First-principles data

Crystal, Space group, observed, Theory, Remark, Bulk modulus K [GPa]
O3SrTa, No. 127, -, hybrid DFT (HSE06), -, 190
InAsS4, I-4, -, DFT (PBEsol), -, 18
W2MoS5Se, Cm, -, PET-OMAD-S+D3(BJ) (machine-learned potential), -, 81
BaLaIr2Ge2, P4mm, -, hybrid DFT (HSE06), doubtful: it relaxed to a cell whose proportions differ from the given one's by over 8%, 32
As2BaRu, No. 166, -, DFT (PBEsol), -, 84
Cs2HgNa2P2, No. 166, -, PET-OMat-S+D3(BJ) (machine-learned potential), -, 14
PNO, I212121, "PNO (cristobalite-type, I-42d): bulk modulus = 80 GPa (298 K, rough Birch-Murnaghan fit to all P-V data, including above the 12-20 GPa transition, synchrotron X-ray diffraction compression)", DFT (PBEsol), -, 49
Cs3FO4S, No. 215, -, DFT (PBEsol), -, 27
Cl6CsNaSr2, No. 146, -, DFT (PBEsol), -, 21
InO4Rh, No. 14, -, DFT (PBEsol), -, 171
Pd7Ti, No. 225, -, SevenNet-l3i5 (machine-learned potential), -, 191
Cd4SSeTe2, No. 121, -, revPBE0, -, 44
AgAsSnS4, Imma, -, DFT (PBEsol), -, 72
Mg4S5Sn, No. 71, -, PET-OMAD-S (machine-learned potential), -, 70
PtPdAgAl, P4mm, -, PET-OMat-S (machine-learned potential), -, 141
TiTaHfAl5, P4/mmm, -, PET-OMat-S (machine-learned potential), -, 114